Computed values

With r2SCAN ΔSCF on r2SCAN+rVV10 geometries, we obtain for an N atom (in C4H13N2OTi; bonded to 2 C and Ti, and to Ta of the surface) of the adsorbed product of the step O-Ti(NMe2)3* + H2O → O-Ti(NMe2)2(OH)* + HNMe2 (earlier: Ti(NMe2)4 binds at O-H and loses NMe2 as HNMe2) on amorphous Ta2O5 with 4.7 OH groups/nm² (at a coverage of 0.79/nm²) (remark: not checked against measurements; one small patch, and a learned potential made the glass; the surface is metastable, as it has a lower form; the product may have lower forms) a ΔBE(N 1s) vs. N bonded to 2 C and Ti in Ti(NMe2)4(g) of -0.26 eV, an initial-state part of the N 1s shift (relative to N bonded to 2 C and Ti in gaseous Ti(NMe2)4) of 0.81 eV and a final-state (screening) part of the N 1s shift (relative to N bonded to 2 C and Ti in gaseous Ti(NMe2)4) of -1.07 eV.
Calculations on an O atom (neighbours Ga at 1.80 Å (which has 4 O), Zn at 1.98 Å (4 O), Ga at 2.02 Å (5 O)) in Ga-Zn-O in the amorphous phase (Ga:Zn at. ratio 1:1) (pristine structure from quench run 6) with LAK ΔSCF on r2SCAN geometries (remark: not checked against measurements; a learned potential made the glass) yield a ΔBE(O 1s) relative to the O mean in the defect-free film of -0.57 eV.
Calculations on the second intermediate in the aqueous cleavage of the Zr-O bond of Zr(OH)F2-OZr(OH)3 (a cluster model of ZrO2) by HF (3 further explicit waters, etchant at 1 mol/L, a path on which the metal first binds the new group; at this point: with the bond whole and a new group other than water on the metal) with ωB97M-V/SMD//B3LYP-D4 yield a Wiberg bond order (WBO) of the zirconium–oxygen bond to the leaving group of 0.47, an IAO net charge q(Zr) of the central atom of 1.86 e and a leaving O atom charge (IAO) of -0.83 e.
With RPBE//rev-vdW-DF2, we obtain for the reaction Ru(acac)2(CO)2* → Ru(acac)2(CO)* + CO* on Ru(0001) precovered with 5.7 CO per nm² (1.59 nm² cell, acac: acetylacetonate) (remark: the reactant is unbound in this method, so this means little) an activation energy (E_a) relative to the adsorbed reactant state of 0.34 eV.
With r2SCAN, we obtain for He interstitial migration in boron nitride (BN) (F-43m) (path: the lowest for long-range travel, charge 0) (remark: not checked against measurements) a migration energy barrier of 2.39 eV, a migration volume ΔV_m = ∂E_m/∂P of 1.6 Å3, a biaxial strain sensitivity of the activation energy for migration, (001) plane, tension positive of -60 meV/%, a min. dE_m/dε over orientations (uniaxial stress ∥ [110], tensile ε > 0) of -101 meV/% and a maximum strain derivative of the migration barrier over orientations, uniaxial stress along [110] (tensile strain positive) of 41 meV/%.
Calculations on the reaction Pd(hfac)2* → Pd vacancy + Pd(hfac)2(g) at a top Pd atom (originally bonded to 4 Cl) on α-PdCl2(110) slab (simulation cell with a 1.55 nm² cross-section parallel to the surface) with rev-vdW-DF2//r2SCAN+rVV10 (remark: not checked against measurements; a state may be metastable) yield a desorption energy of the etching product of 1.25 eV.
With HSE06, we obtain for Bi(Si) in beta-trisilicon tetranitride (charge -2, spin 1/2, about Cs symmetry, nucleus: Bi with 4 N at 2.17 to 2.55 Å, part of the defect and with the most spin) (remark: the isotropic part lacks core polarization) an A_iso(²⁰⁹Bi) of -1552 MHz and an anisotropic ²⁰⁹Bi hyperfine constant b (A∥ = a + 2b) of 682 MHz.
Calculations on Au migration by the vacancy mechanism in ZrSi2 (Cmcm) (on Zr's site, paired with a vacancy of Zr, axes c < a < b) with optB86b-vdW on r2SCAN geometries (remark: not checked against measurements) yield a vacancy–solute binding energy, positive for attraction of 0.11 eV.
With r2SCAN-D4//ωB97X-D3(BJ), we obtain for the reactant adduct in the vapor-phase ligand-exchange step HfHI3 + BH3 → HfH2I2 + BH2I (S = 0) (remark: not checked against measurements) a H − H(separated reactants) at 298 K of -233.4 kJ mol⁻¹.
With ωB97X-D3(BJ), we obtain for the gas-phase TS for protolytic formation of SiBr2(NH2)2 from SiBr3NH2 and NH3 with release of HBr (singlet reaction channel) a length of the forming H–Br bond of 2.02 Å and a Mayer bond index for the forming H-Br bond of 0.32.
Calculations on a C atom (in C6H17HfN3; bonded to 3 H and N; one of 5 alike) of the adsorbed product of the step O-Hf(NMe2)3* + O → O-Hf(NMe2)2(NMeCH2)* + OH (earlier: Hf(NMe2)4 binds at O-H and loses NMe2 as HNMe2) on hydroxylated m-HfO2(-111) slab with 2.3 singly coordinated and 2.3 bridge-bonded OH groups per nm² of surface (at a coverage of 0.76/nm²) with r2SCAN ΔSCF on r2SCAN+rVV10 geometries (remark: not checked against measurements; the product may have lower forms) yield a C 1s binding-energy shift relative to gas-phase Hf(NMe2)4 (C bonded to 3 H and N), averaged over 8 atoms of this kind of -0.26 eV, an initial-state C 1s chemical shift relative to C bonded to 3 H and N in gaseous Hf(NMe2)4, averaged over 8 such sites of 0.60 eV and a screening (final-state) component of the C 1s XPS shift relative to the 8-atom average for C bonded to 3 H and N in free Hf[N(CH3)2]4 molecules of -0.86 eV.
With DD-RSH-CAM, we obtain for Bi(In) in InAlP2 (P-4m2) (remark: a further charge may be stable) a most positive stable charge of 2 e and a q_min (lowest stable charge state) of 0.00 e.
With LAK with a full core hole on r2SCAN geometries, we obtain for an O atom (neighbours Ga at 1.80 Å (which has 4 O), Ga at 1.86 Å (4 O), Zn at 1.99 Å (4 O)) in Ga-Zn-O in the amorphous phase (Ga:Zn at. ratio 5:1) (non-defective cell, melt-quench realization 3, spectrum broadened by 1 eV, photon energies calibrated using the experimental ZnO peak) (remark: such values missed their lab check; a learned potential made the glass) an oxygen K-edge XAS onset (0.25 Mb cross-section threshold) of 532.39 eV, an O K-edge absorption centroid position in the 528–548 eV window of 538.68 eV, an E_peak (O K-edge XAS, peak 1 of 3) of 534.2 eV, an O K-edge absorption peak energy (2nd of 3 peaks) of 535.5 eV and an O K-edge XANES peak position (peak 3 of 3) of 544.3 eV.
With HSE06, we obtain for interstitial K in wurtzite BeO (P63mc) (remark: a lower state may be missing; the carriers may be the host's own; this method missed its lab check on levels) an emission linewidth at 300 K for hole capture by the 0 charge state of 1.12 eV.
Calculations on Ga,V co-doped antipolar orthorhombic Pbca ZrO2 with 3.12% Ga and 3.12% V on the cation sites (zero stress, one Zr30GaVO64 special quasirandom structure (SQS)) with r2SCAN+rVV10 (remark: not checked against measurements) yield a total energy relative to the ferroelectric orthorhombic phase (Pca21) of 0.1 meV per formula unit.
Calculations on a Ga atom (bonded to 5 O; 3.75 Å from the defect) at an O vacancy (charge +2; the missing O was bonded to 4 In; nearest metals In at 2.0 Å, In at 2.6 Å, In at 2.6 Å, In at 2.7 Å and In at 3.6 Å) in non-crystalline In–Ga–Zn oxide with [In]:[Ga]:[Zn] = 4:1:1 with r2SCAN (remark: not checked against measurements; a learned potential made the glass; includes a lasting rearrangement of the glass; without the cell's charged background, about 0.2 eV higher per unit of positive charge; with the core hole its sign may differ) yield an initial-state Ga 1s core-level binding energy shift relative to the Ga average in the defect-free film of 0.10 eV and an initial-state Ga 1s core-level shift (CLS) from the same atom's binding energy in the pristine structure of 0.09 eV.